the aqueous cleavage of the Si-O bond of SiF3-OSi(OH)3 (a cluster model of SiO2) by H3PO4, 3 further explicit waters, etchant at 1 mol/L, associative path
functional: LC-ωPBE-D3(BJ)/SMD//B3LYP-D4
remark: this method missed its lab check; in ωB97M-V/SMD it lies below a neighboring minimum, so is no barrier from that side
relative Gibbs energy of the third transition state (hydrogen transfer, 25 °C, separated reactants = 0): 14.0 kJ/mol

amorphous indium-zinc oxide (2:1 In:Zn), O atom (bonded to 4 In; 3.41 Å from the defect) at interstitial H (charge -1; as H on metal; nearest metals In at 1.9 Å, In at 2.1 Å, In at 3.6 Å, In at 3.7 Å and In at 3.8 Å)
functional: HSE06 on r2SCAN geometries
remark: such values missed their lab check; a learned potential made the glass; usually not the lowest form at this charge
NQCC C_Q for ¹⁷O: 2.44 MHz

the aqueous oxidation of the Si-Si bond of Si(SiH3)(NH2)(OH)-SiH3 (a cluster model of silicon with nitrogen) by peracetic acid, 3 further explicit waters, etchant at 1 mol/L, multistep oxidation
functional: ωB97M-V/C-PCM//B3LYP-D4
remark: this method missed its lab check
G(reactant complex) − G(separated reactants) at 25 °C: 31.8 kJ/mol
Gibbs energy of activation Δ‡G for TS1 measured from the isolated reactants (formation of the Si-O bond, 25 °C): 51.4 kJ/mol
ΔG(separated reactants → intermediate adduct) at 25 °C: -1.2 kJ/mol
Gibbs energy of the second transition state relative to the separated reactants (2 Si-O bonds form, Si-Si breaks and O-O breaks, 25 °C): 33.4 kJ/mol
ΔG of the product complex vs. separated reactants (25 °C): -549.1 kJ/mol

α-quartz silica (P3_221), C incorporated on the Si sublattice neighboring Hf incorporated on the Si sublattice, q = 0, point group C1
functional: r²SCAN
remark: the structure may be metastable in r2SCAN
average distance between the defect C atom and 3 neighboring O atoms: 1.381 Å
net μ_spin: 0 μ_B

threefold-coordinated C atom on a top-layer Si site (three C neighbors, one dangling bond) near the polar 4H-SiC/SiO2 interface in model 4, 0.9 Å into the 4H-SiC from interface 1, the Si face, (0001), of 4H-SiC against SiO2, total charge +1, reaction: C-H + H on an anion → bare C + H2
functional: r²SCAN
remark: one path at one site in one model; the same calculation in HSE06 missed its lab check
reverse activation energy: 0.99 eV

silicon (Si) (Fd-3m), (110) face, slab thickness 19.2 Å, relaxed 1×1 surface cell, interlayer spacing at the cut 1.92 Å, Si at a depth of 2.13 Å from the outermost atom
functional: r²SCAN
vertical shift from the bulk lattice site (positive towards the vacuum): -0.02 Å
lateral displacement relative to the bulk-terminated position: 0.05 Å
q_Bader: -0.01 e
nearest-neighbour Si-Si distance: 2.303 Å

Pca2_1 Hf0.5Zr0.5O2 (010) slab in vacuum (8 cation layers), polar axis c, Hf and Zr in alternate planes, in-plane lattice relaxed, with areas as cut, bare
functional: r2SCAN+rVV10
remark: not checked against measurements
lower principal in-plane strain from the bulk's lattice (positive if tensile): -0.51 %
higher principal in-plane strain from the bulk's lattice (positive if tensile): 0.80 %
energy gained by relaxing the in-plane lattice: 2.4 meV per cation

amorphous In-Ga-Zn oxide (In:Ga:Zn = 1:3:2), O atom (bonded to 2 Ga and 1 Zn; 3.87 Å from the defect) at interstitial H (charge -1; as a hydroxyl; nearest metals Zn at 2.5 Å, In at 2.7 Å, Ga at 2.8 Å, In at 2.8 Å and In at 3.0 Å)
functional: r²SCAN
remark: such values missed their lab check; a learned potential made the glass; metals trap two of the electrons, and in HSE06 such forms are almost never as stable as charge +1; includes a lasting rearrangement of the glass
NQCC C_Q for ¹⁷O: 5.33 MHz
asymmetry parameter of the nuclear quadrupole interaction: 0.62